Crystal  Symmetry  Functional  Result
NaPtIrO4  Imma  r2SCAN  hole mass along the b-axis 1.7 m₀; hole effective mass along c 2.0 m₀; hole effective mass along a 3.6 m₀
Ba3Ca2Si2N6  C2/c  r2SCAN  effective mass of holes at 18° to the a-axis 0.98 m₀; m* of holes at 18° from the normal to (001) 2.1 m₀; hole mass along the b-axis 7.4 m₀
Bi2GaSe4Cl  C2/m  r2SCAN+rVV10  effective mass of holes at 6° to the a-axis 0.37 m₀; hole mass along the b-axis 0.42 m₀; m* of holes at 6° from the normal to (001) 2.0 m₀
C9H16O3  P21  r2SCAN+rVV10  hole mass along the b-axis 7.4 m₀
Rb2MnI5  I4mm  r2SCAN+U+rVV10  basal-plane hole effective mass 0.23 m₀; hole effective mass along c 0.98 m₀
Ag3Bi7S12  C2/m  r2SCAN  hole mass along the b-axis 0.52 m₀; hole mass along an axis tilted 5° from [10−1] 0.57 m₀; m_h* (25° from a*) 0.68 m₀
LiTlCaO3  P21/m  r2SCAN  effective hole mass m_h parallel to [101] 1.2 m₀; hole mass along the b-axis 3.2 m₀; effective hole mass m_h parallel to [10−1] 4.0 m₀
C14H32Gd2O28  P-1  r2SCAN+rVV10  hole mass along an axis tilted 9° from [111] 7.4 m₀; effective mass of holes at 13° to the a-axis 16 m₀; hole mass along an axis tilted 14° from [01−1] 46 m₀
BaSm2Sc2O7  P42/mnm  r2SCAN  basal-plane hole effective mass 5.3 m₀; hole effective mass along c 2.5 m₀
CsK2TeCl  Cmcm  r2SCAN+rVV10  hole effective mass along a 0.60 m₀; hole effective mass along c 19 m₀
CuMgMn3O8  Cm  r2SCAN+U  hole effective mass along a 1.4 m₀; hole mass along the b-axis 4.3 m₀
CoGaBrCl4  P-1  r2SCAN+U+rVV10  hole mass along an axis tilted 7° from [1−10] 0.87 m₀; hole mass along an axis tilted 7° from [110] 6.7 m₀